transition-state theory on rev-vdW-DF2 with r2SCAN+rVV10's prefactor gives an individual magnesium adatom on the surface of monolayer 1T-HfS2 (remark: the same calculation in r2SCAN+rVV10 missed its lab check on barriers) a per-path rate constant for hopping in the lowest-barrier direction at 25 °C of 1.8e+06 s⁻¹, a per-path rate constant for hopping in the lowest-barrier direction at 100 °C of 4.4e+07 s⁻¹, a per-path rate constant for hopping in the lowest-barrier direction at 250 °C of 1.7e+09 s⁻¹ and a per-path rate constant for hopping in the lowest-barrier direction at 400 °C of 1.3e+10 s⁻¹.
transition-state theory on PBEsol with r2SCAN+rVV10's prefactor predicts that an isolated B adatom on Os(0001) (remark: the same calculation in r2SCAN+rVV10 missed its lab check on barriers) has a per-path rate constant for hopping in the lowest-barrier direction at 25 °C of 340 s⁻¹, a per-path rate constant for hopping in the lowest-barrier direction at 100 °C of 43000 s⁻¹, a per-path rate constant for hopping in the lowest-barrier direction at 250 °C of 1.1e+07 s⁻¹ and a per-path rate constant for hopping in the lowest-barrier direction at 400 °C of 2.3e+08 s⁻¹.
transition-state theory on PBEsol with r2SCAN+rVV10's prefactor gives a single Rh adatom on monolayer MoSe2 (remark: the same calculation in r2SCAN+rVV10 missed its lab check on barriers) a per-path rate constant for hopping in the lowest-barrier direction at 25 °C of 0.00044 s⁻¹, a per-path rate constant for hopping in the lowest-barrier direction at 100 °C of 0.84 s⁻¹, a per-path rate constant for hopping in the lowest-barrier direction at 250 °C of 4600 s⁻¹ and a per-path rate constant for hopping in the lowest-barrier direction at 400 °C of 550000 s⁻¹.
transition-state theory on PBEsol predicts that a single Ni adatom on Al(100) (remark: the same calculation in r2SCAN+rVV10 missed its lab check on barriers; the adatom is metastable, as it's lower once it enters or rearranges the surface; the prefactor is assumed, and may be tenfold off) has a per-path rate constant for hopping in the lowest-barrier direction at 25 °C of 1.7e+06 s⁻¹, a per-path rate constant for hopping in the lowest-barrier direction at 100 °C of 4.3e+07 s⁻¹, a per-path rate constant for hopping in the lowest-barrier direction at 250 °C of 1.9e+09 s⁻¹ and a per-path rate constant for hopping in the lowest-barrier direction at 400 °C of 1.7e+10 s⁻¹.
transition-state theory on PBEsol with r2SCAN+rVV10's prefactor gives an isolated H adatom on Ir(100) (remark: the same calculation in r2SCAN+rVV10 missed its lab check on barriers) a per-path rate constant for hopping in the lowest-barrier direction at 25 °C of 7.3e+10 s⁻¹, a per-path rate constant for hopping in the lowest-barrier direction at 100 °C of 2.3e+11 s⁻¹ and a per-path rate constant for hopping in the lowest-barrier direction at 250 °C of 8.6e+11 s⁻¹.
transition-state theory on r2SCAN+rVV10 predicts that an isolated W adatom on Mg(0001) (remark: this method missed its lab check on barriers; the adatom is metastable, as it's lower once it enters or rearranges the surface; only a scale, as the barrier is under 3 kT) has a per-path rate constant for hopping in the lowest-barrier direction at 25 °C of 1.5e+11 s⁻¹, a per-path rate constant for hopping in the lowest-barrier direction at 100 °C of 2.3e+11 s⁻¹, a per-path rate constant for hopping in the lowest-barrier direction at 250 °C of 3.8e+11 s⁻¹ and a per-path rate constant for hopping in the lowest-barrier direction at 400 °C of 5e+11 s⁻¹.
transition-state theory on r2SCAN+rVV10 predicts that an individual nickel adatom on the surface of monolayer 1T-SnS2 (remark: this method missed its lab check on barriers; may depend on the cell and k-mesh) has a per-path rate constant for hopping in the lowest-barrier direction at 25 °C of 7.1e-15 s⁻¹, a per-path rate constant for hopping in the lowest-barrier direction at 100 °C of 2.1e-09 s⁻¹, a per-path rate constant for hopping in the lowest-barrier direction at 250 °C of 0.0035 s⁻¹ and a per-path rate constant for hopping in the lowest-barrier direction at 400 °C of 10 s⁻¹.
transition-state theory on r2SCAN+rVV10 with PBEsol's prefactor predicts that an isolated Co adatom on Ru(0001) covered with 0.25 ML of N (remark: not checked against measurements; the slab's magnetism may be an artefact; the added element's arrangement is assumed) has a per-path rate constant for hopping in the lowest-barrier direction at 25 °C of 2.4e+06 s⁻¹, a per-path rate constant for hopping in the lowest-barrier direction at 100 °C of 4.5e+07 s⁻¹, a per-path rate constant for hopping in the lowest-barrier direction at 250 °C of 1.3e+09 s⁻¹ and a per-path rate constant for hopping in the lowest-barrier direction at 400 °C of 8.1e+09 s⁻¹.